Calculated properties

crystal  symmetry  functional  result
Ba<sub>2</sub>Sr<sub>4</sub>La<sub>3</sub>W<sub>6</sub>N<sub>18</sub>  Immm, orthorhombic  r²SCAN  density 7.98 g/cm³; energy above competing phases 5 meV/atom; cohesive energy 5.94 eV/atom; states at Fermi level 0.10 per eV per atom
InGa<sub>2</sub>Se<sub>3</sub>  P-31m, trigonal  vdW-DF3-opt2  density 5.12 g/cm³; energy above competing phases 17 meV/atom
Ca<sub>4</sub>Al<sub>2</sub>As<sub>2</sub>Se<sub>3</sub>  R-3m, rhombohedral  r²SCAN  density 3.67 g/cm³; energy above competing phases 29 meV/atom; cohesive energy 4.25 eV/atom
Zr<sub>3</sub>Cu<sub>2</sub>P<sub>4</sub>  R-3m, rhombohedral  r²SCAN  density 5.76 g/cm³; energy above competing phases 26 meV/atom; cohesive energy 5.36 eV/atom; states at Fermi level 0.31 per eV per atom